Simulation summary

- β-Si3N4(0001) (OH: 6.0 nm⁻², NH: 6.0 nm⁻²), etch step (*N)2(*NH)SiF + H2O(g) → (*N)2SiF(OH)···*NH2 (H2O adding across the Si-N back bond (to *NH)), simulation box with 1.50 nm² in-plane area: HSE06-D3(BJ)//r2SCAN+rVV10 with a CCSD(T) cluster correction (remark: r2SCAN+rVV10 missed its lab check on barriers; the surface is metastable, as it has a lower form) forward barrier from the adsorbed state 2.05 eV, transition-state energy relative to the separated reactants 1.52 eV, E_a,rev 0.82 eV
- α-cristobalite SiO2(101) terminated by 4.9 non-geminal single silanol groups per nm², reaction O-MoCl4* + Si2H6 → O-MoHCl3* + SiH2(SiH3)Cl (ligand swap with a co-reactant; following O-H* + MoCl5 → O-MoCl4* + HCl; the grafted Mo is bonded to one O of the surface), slab model with a 1.63 nm² lateral cell: r2SCAN+rVV10 (remark: not checked against measurements) E_a (relative to the adsorbed state) 0.65 eV, transition-state energy relative to the separated reactants 0.33 eV, activation energy of the reverse reaction starting from the adsorbed products 0.83 eV, E_a,overall incl. desorption (largest energy increase from any state to a later one) 0.65 eV
- H-terminated Si(111) with one H per top-layer Si atom, etch step (*Si)GeH(OH)2 + H2O(g) → *SiH + GeH(OH)3(g) (H2O breaking the last Ge-Si back bond), periodic surface cell, 1.15 nm² in area: rev-vdW-DF2//r2SCAN+rVV10 (remark: r2SCAN+rVV10 missed its lab check on barriers) activation energy E_a, referenced to the adsorbed state 1.72 eV, transition-state energy relative to the separated reactants 1.36 eV, E_a,rev (from the adsorbed products) 1.38 eV
- Si(001)-(2×1):H surface, apart from the reacting sites, reaction SiCl3* + H* → SiCl2* + HCl(g) (elimination from an adsorbed fragment; the group's Cl leaves with the other site's H, and its Si atom bonds to that site) at the two atoms of one dimer (Ge-SiCl3 and Ge-H), slab model with a 2.36 nm² lateral cell: ωB97M-V//r2SCAN+rVV10 (remark: not checked against measurements) forward activation energy 3.16 eV, activation energy of the reverse reaction starting from the adsorbed products 1.05 eV